DFT results

RPBE predicts that Ni self-interstitial diffusion along the Σ5(210)[001] symmetric tilt grain boundary of CsCl-type NiAl (remark: not checked against measurements) has an E_segr vs the same defect in bulk NiAl (<0 = bound) of -2.74 eV.